| compound | space group | method | result |
|---|---|---|---|
| scandium lanthanum aluminum oxide ScLa₂AlO₆ | R3, #146 | DFT-PBE | second-order elastic constant C13 60.62 GPa; second-order elastic constant C33 193.0 GPa; second-order elastic constant C44 31.96 GPa; Hill-averaged Poisson ratio 0.326; longitudinal acoustic velocity (polycrystalline average) 5.863 km s⁻¹; aggregate shear-wave velocity VS 2.980 km s⁻¹ |
| In2SbI | P63mc | PBE+D3(BJ) | second-order elastic constant C13 8.29 GPa; second-order elastic constant C33 24.13 GPa; second-order elastic constant C44 2.98 GPa; Hill-averaged Poisson ratio 0.335 |
| hafnium tantalum carbide HfTaC₂ | P4/mmm, #123 | DFT-PBEsol | second-order elastic constant C13 118.6 GPa; second-order elastic constant C33 670.1 GPa; second-order elastic constant C44 189.1 GPa; Hill-averaged Poisson ratio 0.209; longitudinal acoustic velocity (polycrystalline average) 6.534 km s⁻¹; aggregate shear-wave velocity VS 3.965 km s⁻¹ |
| lithium bismuth oxide LiBiO₃ | R3c, #161 | DFT-PBEsol | second-order elastic constant C13 62.54 GPa; second-order elastic constant C33 172.9 GPa; second-order elastic constant C44 79.95 GPa; Hill-averaged Poisson ratio 0.221; longitudinal acoustic velocity (polycrystalline average) 4.965 km s⁻¹; aggregate shear-wave velocity VS 2.971 km s⁻¹ |
| GaNbC2 | P63mc | DFT-PBE | second-order elastic constant C13 85.61 GPa; second-order elastic constant C33 253.4 GPa; second-order elastic constant C44 38.09 GPa; Hill-averaged Poisson ratio 0.332; longitudinal acoustic velocity (polycrystalline average) 6.399 km s⁻¹; aggregate shear-wave velocity VS 3.212 km s⁻¹ |
| chalcopyrite ZnSnP₂ | I4̄2d, #122 | revPBE+D3(BJ) | second-order elastic constant C13 56.85 GPa; second-order elastic constant C33 110.8 GPa; second-order elastic constant C44 52.59 GPa; Hill-averaged Poisson ratio 0.271; longitudinal acoustic velocity (polycrystalline average) 5.281 km s⁻¹; aggregate shear-wave velocity VS 2.961 km s⁻¹ |
| scandium lead tin oxide Sc₂PbSnO₆ | R3, #146 | DFT-PBEsol | second-order elastic constant C13 94.87 GPa; second-order elastic constant C33 196.6 GPa; second-order elastic constant C44 55.99 GPa; Hill-averaged Poisson ratio 0.322; longitudinal acoustic velocity (polycrystalline average) 5.878 km s⁻¹; aggregate shear-wave velocity VS 3.013 km s⁻¹ |
| ordered AlSe₀.₇₅S₀.₂₅ | P3m1, #156 | PBE+D3(BJ) | second-order elastic constant C13 9.63 GPa; second-order elastic constant C33 35.63 GPa; second-order elastic constant C44 8.92 GPa |
| ordered PbHf₀.₅Ti₀.₅O₃ | P4mm, #99 | DFT-PBEsol | second-order elastic constant C13 87.17 GPa; second-order elastic constant C44 31.21 GPa; Hill-averaged Poisson ratio 0.324; longitudinal acoustic velocity (polycrystalline average) 4.552 km s⁻¹; aggregate shear-wave velocity VS 2.324 km s⁻¹; θD from elastic constants 326.7 K |
| yttrium aluminum indium nitride YAlInN₃ | P3m1, #156 | DFT-PBEsol | second-order elastic constant C13 98.18 GPa; second-order elastic constant C33 381.2 GPa; second-order elastic constant C44 91.42 GPa; Hill-averaged Poisson ratio 0.289; longitudinal acoustic velocity (polycrystalline average) 7.013 km s⁻¹; aggregate shear-wave velocity VS 3.822 km s⁻¹ |
| ScInN2 | R-3m | DFT-PBEsol | second-order elastic constant C13 100.1 GPa; second-order elastic constant C33 357.6 GPa; second-order elastic constant C44 85.15 GPa |
| ZnSiN₂ | R3m, #160 | DFT-PBEsol | second-order elastic constant C13 98.24 GPa; second-order elastic constant C33 371.8 GPa; second-order elastic constant C44 80.10 GPa; Hill-averaged Poisson ratio 0.287; longitudinal acoustic velocity (polycrystalline average) 8.019 km s⁻¹; aggregate shear-wave velocity VS 4.382 km s⁻¹ |
| ZrMoC2 | P4/mmm | DFT-PBEsol | second-order elastic constant C13 113.9 GPa; second-order elastic constant C33 660.5 GPa; second-order elastic constant C44 166.5 GPa; Hill-averaged Poisson ratio 0.232; longitudinal acoustic velocity (polycrystalline average) 8.350 km s⁻¹; aggregate shear-wave velocity VS 4.935 km s⁻¹ |
| ordered AlTe₀.₅Se₀.₅ | R3m, #160 | PBE+D3 | second-order elastic constant C13 11.36 GPa; second-order elastic constant C33 34.82 GPa; second-order elastic constant C44 8.09 GPa; Hill-averaged Poisson ratio 0.262 |
| AlIn₂P₂As | I4̄m2, #119 | DFT-PBE | second-order elastic constant C13 47.23 GPa; second-order elastic constant C33 90.32 GPa; second-order elastic constant C44 41.65 GPa |
| Sc₂Ge₂Se₅ | P3̄m1, #164 | rVV10 | second-order elastic constant C13 22.01 GPa; second-order elastic constant C33 60.58 GPa; second-order elastic constant C44 15.01 GPa |